Calculated properties

r²SCAN+rVV10 gives the band of the Ge-H stretch of GeH2 bonded to Ge (one mode per cell) at the reacting site after the step Ge2H6(g) → Ge2H5* + H* (at the two atoms of one dimer (bare Ge and bare Ge)) on bare Si(001)-2×1 (slab model with a cell area of 2.4 nm²) (remark: not checked against measurements; the product may have lower forms) an infrared intensity (per cell, field normal to the surface) of 5.3 km/mol.
DFT-PBEsol gives the band of the bend of OH bonded to Si (mixed with the Si-O stretch of OH bonded to Si; motion of the slab's own bonds; 2 modes per cell) at the reacting site before the step O-HfI3* + H → O-HfI2* + HI (earlier: HfI4 binds at O-H and loses I as HI) on α-cristobalite SiO2(101) with 4.9 single silanols per nm² (1.6 nm² cell) (remark: not checked against measurements; less sure, as it couples to atoms that were held; rough, from few k-points) an infrared intensity (per cell, summed over both in-plane directions) of 740 km/mol.
rev-vdW-DF2 gives the band of the skeletal bend at Ga bonded to five O (mixed with the bend of OH bonded to Ga and In; Ga-O stretch of O bonded to two Ga and Zn; one mode per cell) at the reacting site after the step O-GaMe2* + H2O → O-GaMe(OH)* + CH4 (earlier: GaMe3 binds at O-H and loses Me as CH4) on amorphous InGaZnO4 slab bearing 6.9 OH per square nanometer of surface (slab model with a cell area of 1.2 nm²) (remark: not checked against measurements; one small patch, and a learned potential made the glass; the product may have lower forms) an infrared intensity (per cell, field normal to the surface) of 36 km/mol.
rev-vdW-DF2 predicts that the band of the O-H stretch of hydrogen-bonded OH bonded to two Al (2 modes per cell) at the reacting site after the step O-SiMe3* + TiCl4 → O-TiCl3* + SiMe3Cl (earlier: SiMe3(NMe2) binds at O-H and loses NMe2 as HNMe2) on hydroxylated α-Al2O3(0001) slab bearing 15.3 bridging OH per square nanometer of surface (slab model with a cell area of 1.4 nm²) (remark: not checked against measurements; the product may have lower forms) has an infrared intensity (per cell, field normal to the surface) of 78 km/mol.
rev-vdW-DF2 gives the band of the antisymmetric W-F stretch of F bonded to Mo and W (2 modes per cell) at the reacting site after the step WF6 → WF5* + F* on adsorbate-free Mo(110) (slab model with a cell area of 1.1 nm²) (remark: not checked against measurements; the product may have lower forms) an infrared intensity (per cell, field normal to the surface) of 0.2 km/mol.
rev-vdW-DF2 predicts that the band of the bend of SH bonded to Ge (2 modes per cell) at the reacting site before the step S-H* + MoO2Cl2 → S-MoO2Cl* + HCl on Ge(100)-2×1 saturated with one SH and one H per dimer (SH groups aligned on one side of the row) (slab model with a cell area of 1.3 nm²) (remark: not checked against measurements) has an infrared intensity (per cell, field normal to the surface) of 1.5 km/mol.
DFT-PBEsol gives the band of the C-H stretch of CH bonded to two C and Pt (3 modes per cell) at the reacting site after the step Pt(MeCp)Me3 → C9H15Pt* + H* (Pt(MeCp)Me3 dissociates at a C-H bond of the ring's methyl) on Ir(111), with a quarter layer of O in fcc hollows (2×2) (1.0 nm² cell) (remark: not checked against measurements; the product may have lower forms) an infrared intensity (per cell, field normal to the surface) of 0.3 km/mol.
DFT-PBEsol predicts that the band of the symmetric N-H stretch of weakly hydrogen-bonded NH2 bonded to Hf and Si (the lower in wavenumber of 2 such; one mode per cell) at the reacting site after the step N-HfCl2(NH2)* + NH3 → N-HfCl(NH2)2* + HCl (earlier: HfCl4 binds at N-H and loses Cl as HCl, then NH3 replaces the grafted group's Cl with NH2, releasing HCl) on β-Si3N4(0001) with 6.0 NH2 and 6.0 NH per nm² (1.5 nm² cell) (remark: not checked against measurements; the product may have lower forms; rough, from few k-points) has an infrared intensity (per cell, summed over both in-plane directions) of 24 km/mol.
DFT-PBEsol gives the band of the bend of CH bonded to two C and Ru (mixed with the bend of CH bonded to two C; the 3rd highest in wavenumber of 6 such; 2 modes per cell) at the reacting site before the step C5H5* + H* → CpH (earlier: CpH dissociates at a bond to H) on adsorbate-free Ru(0001) (slab model with a cell area of 1.0 nm²) (remark: not checked against measurements) an infrared intensity (per cell, field normal to the surface) of 0.9 km/mol.
DFT-PBEsol predicts that the band of the O-H stretch of hydrogen-bonded OH bonded to two Hf (2 modes per cell) at the reacting site before the step O-H* + ZrCl4 → O-ZrCl3* + HCl on HfO2(-111) (monoclinic, hydroxylated, terminal OH 2.3/nm², bridging OH 2.3/nm²) (slab model with a cell area of 1.3 nm²) (remark: not checked against measurements) has an infrared intensity (per cell, field normal to the surface) of 92 km/mol.